First-principles data

We ran PBEsol+DMFT on orthorhombic MgFe2O3 in Immm and found that its long-time d-shell moment in the paramagnet (maximum over sites) is 3.842 μB and its largest unscreened (instantaneous) d-shell local moment is 3.862 μB.
We ran BLYP on monoclinic Sn6S3Te2Se in Cm (remark: doubtful: it relaxed to a cell whose proportions differ from the given one's by over 8%) and found that its atomic volume is 33 Å3/atom.
We ran r²SCAN on monoclinic Rb3BAs2 in C2/c (sheared by +5.4% between the [001] and [010] axes) and found that its low-frequency dielectric constant is 8.
When orthorhombic Hf2Ti2N4SO in Amm2 is calculated with HSE06, the volumetric mass density is 5.486 g/cm^3, the average distance from each atom to its closest neighbor is 2.002 Å, the lattice parameter a is 5.477 Å, the b-axis length is 5.484 Å, the c is 11.22 Å and the mean interatomic distance between oxygen and its 2 nearest neighbouring atoms is 1.948 Å.
We ran r²SCAN on orthorhombic Pt4SiGe in Imma and found that its atomic volume is 15 Å3/atom.
When PbCd2S3 in Imm2 is calculated with HSE06, the computed direct band gap is 2.661 eV.
We ran PET-OMAD-S (machine-learned potential) on thortveitite-type cadmium pyrovanadate and found that its Hill shear modulus is 26.32 GPa, its Hill-averaged Young's modulus is 72.04 GPa, its Poisson's ratio (Voigt–Reuss–Hill average) is 0.368, its longitudinal acoustic velocity (polycrystalline average) is 5.166 km/s, its transverse acoustic velocity v_T in polycrystalline form is 2.357 km/s and its Debye characteristic temperature from elastic data is 328.4 K.
When orthorhombic Mg3SSe2 in Immm (-1% biaxial strain parallel to (001)) is calculated with r²SCAN, the lattice parameter a is 3.759 Å, the b-axis length is 5.326 Å, the c is 11.47 Å, the volumetric mass density is 3.802 g/cm^3, the average distance from each atom to its closest neighbor is 2.638 Å and the shortest Se nearest-neighbour distance is 2.665 Å.
We ran r²SCAN on tetragonal Ga2SiTe in I-42d (+2% strain applied along the [001] axis) (remark: doubtful) and found that its average high-frequency dielectric constant is 12.39 and its directionally averaged long-wavelength refractive index is 3.519.
We ran HSE06+D3(BJ) on monoclinic In2Ga2Se3Te in Cm (-1% biaxial strain parallel to (100)) and found that its wavenumber of the lowest-lying optical phonon at the Brillouin zone centre (negative if imaginary) is 45.07 cm-1.
We ran WC on HfNi2Ga in Fm-3m (on the lattice of TiNi2Ga) and found that its DOS near E_F (about ±0.2 eV) is 0.668 states/eV per atom, its avg. Fermi velocity v_F is 3.562 10⁵ m/s and its highest spin magnetic moment among all atomic sites is 0.000 μB.
We ran r²SCAN on monoclinic SnSiGe4N8 in Pm and found that its mean interatomic distance between silicon and its 4 nearest neighbouring atoms is 1.787 Å and its mean interatomic distance between germanium and its 4 nearest neighbouring atoms is 1.845 Å.
We ran PBEsol on orthorhombic B5N3PAs in Imm2 and found that its transverse acoustic velocity v_T in polycrystalline form is 7.277 km/s and its Debye characteristic temperature from elastic data is 1179 K.
When monteponite (cadmium monoxide) (-2.25% biaxial strain parallel to (110)) is calculated with rev-vdW-DF2, the computed energy band gap is 0.0 eV. In experiments on unstrained CdO (Fm-3m), the optical gap is 2.2 eV.
When orthorhombic NaLi5Br2I4 in Cmmm is calculated with r2SCAN+D3(BJ) (remark: doubtful: it includes the strain energy of another functional's geometry), the mixing enthalpy with respect to I4/mmm Na3BrI2 and I4/mmm Li3BrI2 is 2.866 meV per atom.
We ran HSE06 on rhombohedral CaZn3Se4 in R3m and found that its computed direct band gap is 2.285 eV.
We ran PBEsol on tetragonal Au3PS4 in I-42m and found that its atomic volume is 20 Å3/atom.
When tetragonal Hf2PdAu3 in P4mm is calculated with r2SCAN+D3(BJ)+SOC, the DOS near E_F (about ±0.2 eV) is 0.231 states/eV per atom.
We ran MGGAC on trigonal SbGa3P2As2 in P3m1 (4 GPa) and found that its DOS near E_F (about ±0.2 eV) is 0.251 states/eV per atom.
We ran PBEsol on tetragonal Mg2CdZnTe4 in P-4m2 (+3% biaxial strain parallel to (110)) and found that its ΔE vs. the undeformed cell is 6.839 meV per atom and its mean in-plane normal stress in the tension-positive convention is 1.129 GPa.
When CaNiSi in P4/nmm is calculated with OFR2, the enthalpy of formation is -0.6 eV per atom.
We ran r²SCAN on epsilon-tantalum(III) nitride in P-62m (+1.6% biaxial strain parallel to (0001), zero out-of-plane strain) and found that its wavenumber of the lowest-lying optical phonon at the Brillouin zone centre (negative if imaginary) is 145.1 cm-1.
When orthorhombic Ta2NbAl9 in Fmmm is calculated with MACE-MPA-0 (machine-learned potential), the bulk modulus B is 161 GPa.
We ran HSE06 on rhombohedral Be2Mg2Se3Te in R3m and found that its computed energy band gap is 2.0 eV.